a mean-field microkinetic model on rev-vdW-DF2 (worse than guessing on published processes) run on Ni2Si growth by thermal ALD from successive pulses of Ni(CH2CHCH2)2, Si2Cl6 and H2 on a δ-Ni2Si(100) substrate with Ni termination (cell axes b < a < c), doses: 10 Pa for 2 s then 100 Pa for 10 s then 100 Pa for 10 s, with 5 s purges (remark: this model missed its lab check; growth from the precursor alone may be false; the precursor already loosens a ligand as it lands; the model has no sink for the precursor's carbon, so any that stays limits growth; rests on which adsorbates are assumed to crowd each other; the precursor may go on decomposing, so the real window may end far lower; the film may be impure; near this end, more of the metal goes into another compound than into the film) finished: ALD window lower temperature limit, 50–400 °C scan = 175 °C
a mean-field microkinetic model on r2SCAN+rVV10//rev-vdW-DF2 (worse than guessing on published processes) run on thermal ALD of Cu on Cu(111) from Cu(hfac)(cod), then HI, then H2, doses: 10 Pa for 2 s then 100 Pa for 10 s then 100 Pa for 10 s, with 5 s purges, cod: 1,5-cyclooctadiene, hfac: hexafluoroacetylacetonate (remark: this model missed its lab check; the precursor already loosens a ligand as it lands; the model has no sink for the precursor's carbon, so any that stays limits growth; the window has gaps; near this end, growth that counts as self-limited may still rise with the dose) finished: ALD window lower temperature limit, 50–400 °C scan = 150 °C
a mean-field microkinetic model on optB88-vdW//rev-vdW-DF2 (worse than guessing on published processes) run on Rh-on-Rh(211) thermal ALD (precursor: Rh(EtCp)(1,3-CHD), reactant: H2O), doses: 10 Pa for 2 s then 100 Pa for 10 s, with 5 s purges, chd: 1,3-cyclohexadiene (remark: this model missed its lab check; every site acts as a step edge in the model; the precursor already loosens a ligand as it lands; the model has no sink for the precursor's carbon, so any that stays limits growth) finished: ALD window lower temperature limit, 50–400 °C scan = 250 °C
a mean-field microkinetic model on optB88-vdW//rev-vdW-DF2 (worse than guessing on published processes) run on thermal Ni(CH2CHCH2)2–SiH3Cl ALD of NiSi onto a NiSi(010) slab terminated by both Ni and Si (axes b < a < c), doses: 10 Pa for 2 s then 100 Pa for 10 s, with 5 s purges (remark: this model missed its lab check; growth from the precursor alone may be false; the precursor already loosens a ligand as it lands; the model has no sink for the precursor's carbon, so any that stays limits growth; some by-products' volatility is assumed; saturation is unsure, as dense layers rebuild the surface) finished: ALD window lower temperature limit, 50–400 °C scan = 50 °C
a mean-field microkinetic model on RPBE//rev-vdW-DF2 (worse than guessing on published processes) run on thermal ALD process for TiSi2 with a TiF4 dose, then a SiH4 dose, on Si/Ti-terminated C54-TiSi2(131) (cell axes a < b < c), doses: 10 Pa for 2 s then 100 Pa for 10 s, with 5 s purges (remark: this model missed its lab check; some by-products' volatility is assumed; saturation is unsure, as dense layers rebuild the surface) finished: ALD window lower temperature limit, 50–400 °C scan = 375 °C, T_max of the ALD window (temperature scan from 50 to 400 °C) = 400 °C